Computed values

Ba24Zr3TcO31Cl (space group P4mm, no. 99) was studied in HSE06 hybrid DFT, where its calculated bandgap energy equals 2.20 eV.